DFT results

Within HSE06@PBE, RbCs$_4$F$_3$Br$_2$ (P4/mmm, No. 123) is found to have a calculated band gap of 5.2 eV.
Within optB88-vdW, Ruddlesden-Popper Sr$_2$HfO$_4$ (remark: without LO-TO splitting) is found to have a top optical phonon of 610 cm⁻¹.
LaGeSi (I$\bar{4}$m2, No. 119) was studied in PBE, where its density of states within about 0.2 eV of the Fermi level equals 0.434 states/eV per atom.
Au4Cd (R-3m) was studied in PET-MAD-S 1.6 (machine-learned potential), where its energy of formation equals 0.0 eV per atom.
Co3Al2GeO8 (Imm2) (-2.25% uniaxial strain along [100]) was studied in HSE06, where its net moment equals 0.2 μB per atom.
Within PBE, La$_2$TiRuO$_6$ (P4/mmm, No. 123) is found to have an energy of formation of -2.7 eV per atom.
Within PBEsol, SrCaTa2O6 (I-42m) is found to have an energy of formation of -2.9 eV per atom.
Within r²SCAN, HfTiSiGe (Pm, No. 6) (-1% (001) biaxial strain) is found to have a density of states within about 0.2 eV of the Fermi level of 0.333 states/eV per atom, an energy relative to the unstrained cell of 2.697 meV/atom and a mean in-plane stress, positive in tension of -2.635 GPa.
Within r2SCAN+rVV10, RuNiAl$_3$ (I4mm, No. 107) (remark: doubtful: it includes the strain energy of another functional's geometry) is found to have an energy of formation of -0.7 eV per atom.
VPd$_2$Pb (Fm$\bar{3}$m, No. 225) was studied in PBE (remark: not the ground state; doubtful), where its density of states within about 0.2 eV of the Fermi level equals 1.043 states/eV per atom, its mean Fermi velocity equals 2.861 10⁵ m/s and its largest spin moment on one atom equals 2.149 μB.
Sn2GeSi7 (R3m) (-3% biaxial strain in the (0001) plane) was studied in GFN1-xTB (tight binding), where its volume equals 23 Å³ per atom.
ScIn3N4 (Pm-3m) (-3% biaxial strain in the (001) plane) was studied in PBEsol, where its volume equals 12 Å³ per atom.